Calculated properties

Task: estimate the r2SCAN+rVV10 result for a W atom (in F4HOW; bonded to 4 F and O, and to 2 O of the surface) of the adsorbed product of the step O-WF5* + H2O → O-WF4(OH)* + HF (earlier: WF6 binds at O-H and loses F as HF) on amorphous InGaZnO4 with 6.9 OH per nm² (coverage 0.86 per nm²) (remark: one small patch, and a learned potential made the glass; the surface is metastable, as it has a lower form; the product may have lower forms).
Answer: shortest bond length W-F 1.89 Å, longest bond length W-F 1.93 Å, bond length W-O 2.10 Å, shortest bond length W-O (to the surface) 1.80 Å, longest bond length W-O (to the surface) 2.04 Å and height above the adsorbate-free surface's top heavy atom 0.0 Å

Q: What does r2SCAN+rVV10 give for a W atom (in F4H2NW; bonded to 4 F and N, and to O of the surface) of the adsorbed product of the step O-WF5* + NH3 → O-WF4(NH2)* + HF (earlier: WF6 binds at O-H and loses F as HF) on α-cristobalite SiO2(101) surface with 4.9 single silanol groups per nm² (0.61 nm⁻² coverage) (remark: the product may have lower forms)?
A: The shortest bond length W-F is 1.85 Å, the longest bond length W-F is 1.93 Å, the bond length W-N is 1.92 Å, the bond length W-O (to the surface) is 1.83 Å and the height above the adsorbate-free surface's top heavy atom is 1.8 Å.